DFT results

HgAg₂GeS₄ (112) surface (space group I4̄2m, tetragonal), top layer 3 S, then Ag₂HgGe, from the bulk band edges by DFT (r2SCAN) => conduction band minimum below the vacuum level 5.47 eV
rock-salt CaSe (space group Fm-3m), Mn on Ca's site by r2SCAN+rVV10 with HSE06 band edges => full width at half maximum of the emission band at 300 K for electron capture at charge +1 0.42 eV